With DFT-PBE, we obtain for a (100) surface slab of SnNiAg₂ (thickness ≈ 9 Å, indices referred to the ordered cell, Cu substituted for the outermost Ni) a WF of 4.58 eV.

Calculations on Mg₄AsBr₃Cl₂ [P6̄2m] with DFT-r2SCAN yield a G_VRH of 12.06 GPa, a Young's modulus (Voigt–Reuss–Hill average) of 32.39 GPa, an elastic modulus C11 of 47.92 GPa, an elastic modulus C12 of 38.14 GPa, an elastic modulus C13 of 14.36 GPa and an elastic modulus C33 of 80.32 GPa.

With mBJ, we obtain for Ge3ZnO4 [Pmm2] an average electron effective mass of 0.68 m₀.

Calculations on Br at the Se position in PtSeTe [P3m1] (on 1 of 9 sublattice sites) with PBE+D3(BJ) yield a ΔE_sub of 0.34 eV.

Calculations on a 2D sheet of ordered Sn₀.₅Ge₀.₅Se₀.₅Te₀.₅ [Pm] (thickness of 2 layers) with rev-vdW-DF2 (remark: doubtful) yield a cleavage energy Ecl of 0.52 J/m2.

Calculations on AuAg₅Pt₆ [I4/mmm] with DFT-PBEsol yield a density ρ of 16.75 g/cm3, an average nearest-neighbor distance of 2.772 Å, a lattice parameter a of 3.936 Å, a c-axis length of 24.40 Å, a mean separation ⟨d⟩ between gold and its 12 closest neighbors of 2.851 Å and a mean separation ⟨d⟩ between silver and its 12 closest neighbors of 2.840 Å.

Calculations on the (001) surface of C49 HfSi2 [Cmcm] (7.3 Å film) with PET-OMat-S (machine-learned potential) yield a surface energy per unit area of 1.52 J/m2.

Calculations on a sheet of HfSSe [P3m1] (5 layers) with PBE+D3(BJ) yield an ionization potential of 5.67 eV.

Calculations on RuFe2Ni3 [P4/mmm] with PET-OMat-S (machine-learned potential) yield an atomic volume of 11.7 Å³ per atom.

With PBE+D3(BJ), we obtain for a GaP(112̄0) slab [R3̄m] (film 3.9 angstroms in thickness) an electron affinity (EA) of 4.33 eV. Measurements on GaP (cubic, F-43m) find an electron affinity of 4 eV.

With WC, we obtain for ordered ScTa₀.₅Nb₀.₅O₄ [C2] (remark: doubtful: it includes the strain energy of another functional's geometry) a heat of formation of -3.17 eV per atom.

With PBE0@PBE, we obtain for a neutral Se-on-Te antisite (next to 2 Bi and 4 Sb) in a sheet of BiSbSe₂Te (cell size N_atoms = 20) a calculated widest band gap in the vicinity of the Fermi level of 1.624 eV and a calculated electronic gap between occupied and empty levels of 1.624 eV.

With PBE+D3, we obtain for ordered AlP₀.₅As₀.₅ [P4̄m2] a calculated minimum direct band gap of 1.486 eV.

Calculations on Sn at the In position in InScSi₂O₇ [C2] (on 1 of 4 sublattice sites) with DFT-r2SCAN yield a total magnetic moment per cell of 1 μB.

Calculations on MoSiAs [P4/nmm] with PW91 yield a DOS near EF (about ±0.4 eV) of 0.568 states/eV per atom.

Calculations on a WHfC(112̄0) slab [P3m1] (film 6.2 angstroms in thickness) with PET-OMat-S (machine-learned potential) yield a surface energy per unit area of 2.80 J/m2.

With DFT-r2SCAN, we obtain for the (010) surface of GeSi3 [Pmc21] (20.1 Å film, hydrogen-capped) a nucleus-to-nucleus film thickness excluding hydrogen atoms of 17.77 Å and a d_min (non-H atoms only) of 2.348 Å.

Calculations on a SnPb₂Se₂Te(010) slab [Imm2] (film 12.4 angstroms in thickness) with PET-MAD-S 1.6 (machine-learned potential) yield a surface energy per unit area of 0.11 J/m2.

With DFT-PBE, we obtain for Cd at the In position (site 4 of 4) in AlIn₂Sb₃ [P3m1] (on 1 of 12 sublattice sites) a calculated electronic gap between occupied and empty levels of 0.000 eV.

With MACE-MPA-0 (machine-learned potential), we obtain for a neutral Si vacancy in low cristobalite (SiO₂) (supercell size: 24 atoms, chemical potential limit: Si-rich) a formation energy of 15.99 eV.

With DFT-r2SCAN, we obtain for BiSeI [Pnma] (remark: doubtful) a directionally averaged hole effective mass (harmonic mean) of 0.971 m₀.

With DFT-PBEsol, we obtain for Sn at the Ge position in NiPdGeSi [Pmm2] (dopant: Sn, 12.5%) a DOS near EF (about ±0.4 eV) of 0.286 states/eV per atom.

With DFT (LDA), we obtain for a R8 Si(101̄1) slab [R3̄] (H-terminated 5.8 Å slab) a calculated minimum direct band gap of 1.541 eV. Experimentally, bulk Si (Fd-3m) has a smallest direct gap of 3.37 eV (0 K, at Gamma point).

Calculations on a GeSb₂Te₄(101̄1) slab [R3̄m] (film 3.7 angstroms in thickness) with DFT (LDA) (remark: doubtful: the average over energy may be far from the value at the Fermi level itself, and can even change the other way) yield a DOS near EF (about ±0.2 eV) of 0.508 states/eV per atom.